{"formula": "ordered In1.5Ga0.5O3", "sg": "R3", "case": "(0001) plane strained biaxially by -2%", "xc": "PBE", "remark": "doubtful", "energy relative to the unstrained cell [meV/atom]": 10.64}
{"formula": "K5Mn2FeO6", "sg": "I-42d", "xc": "PBE+U", "net moment [μB/atom]": 0.36}
{"formula": "wurtzite MgO", "sg": "P63mc", "case": "+1.8% shear strain between [1-100] and [0001]", "xc": "PBEsol+D3", "calculated band gap [eV]": 3.19, "measured": "unstrained MgO (rock salt, Fm-3m): band gap 7.7 eV"}
{"formula": "Hf2TiGeSi4", "sg": "Pm", "case": "+2.4% uniaxial strain along [010], other dimensions held", "xc": "PET-OMat-S (machine-learned potential)", "energy relative to the unstrained cell [meV/atom]": 5.579, "uniaxial stress, positive in tension [GPa]": 4.208}
{"formula": "ordered Ge2.5Si0.5N4", "sg": "R-3m", "case": "(10-10) plane strained biaxially by -1%", "xc": "HSE06@PBE", "calculated smallest direct gap [eV]": 3.418}
{"formula": "Cd3In", "sg": "Immm", "case": "+0.8% uniaxial strain along [100]", "xc": "PBEsol", "lattice constant a [Å]": 2.949, "lattice constant b [Å]": 5.539, "lattice constant c [Å]": 11.09, "density [g/cm³]": 8.292, "mean distance to the nearest neighbour [Å]": 2.949, "shortest distance from In to its first shell of neighbours [Å]": 2.949}
{"formula": "Co2HfGa2", "sg": "I4/mmm", "xc": "MACE-MPA-0 (machine-learned potential)", "bulk modulus [GPa]": 156}
{"formula": "spinel HgCr2S4", "xc": "PBE", "volume [Å³/atom]": 19.7}